compound & space group & functional & electronic density of states at the Fermi level N(E_F) [per eV per atom] \\
\hline
MoFePt6 & P4/mmm, no. 123 & r²SCAN & 0.78 \\
Hf3NbRh2 & P4/mmm & r²SCAN & 0.64 \\
Sr3Pd6In2 & Im-3m & r²SCAN & 0.42 \\
TaMo3 & P2_1/m, no. 11 & r²SCAN & 0.39 \\
Ni8ZnP2 & P-1, no. 2 & r²SCAN & 0.63 \\
HfNbN & P3m1, no. 156 & r²SCAN & 0.22 \\
Ni2Pt6Al & C2/m, no. 12 & r²SCAN & 0.61 \\
CaNi2In2 & C2/m, no. 12 & r²SCAN & 0.58 \\
LaPt2In7 & I4/mmm, no. 139 & r²SCAN & 0.31 \\
Zr2Pt2In & P4/mbm, no. 127 & r²SCAN & 0.44 \\
Ba2MgSbO6 & Fm-3m, no. 225 & r²SCAN & 0.52 \\
Co12Zn2P7 & P-6, no. 174 & r²SCAN & 0.36 \\